Calculated properties

α-cristobalite SiO2(101) with 4.9 single silanols per nm², loss peak (mostly the O-H stretch of weakly hydrogen-bonded OH bonded to Si) in the infrared difference spectrum (after less before, reacting groups only, field normal to the surface, 20 cm-1 line width) of the step O-H* + HfCp(NMe2)3 → O-Hf(NMe2)3* + CpH, 1.6 nm² cell by r2SCAN+rVV10 (remark: such values missed their lab check in r2SCAN+rVV10; the product may have lower forms) => harmonic wavenumber 3696 cm-1